Computed values

TcPaPO [P4/nmm] / r²SCAN / Pa-6d N(EF) per eV per Pa atom: 0.22 / Pa-5f N(EF) per eV per Pa atom: 0.60 / Tc-4d N(EF) per eV per Tc atom: 0.56 / P-3p N(EF) per eV per P atom: 0.092 / O-2p N(EF) per eV per O atom: 0.021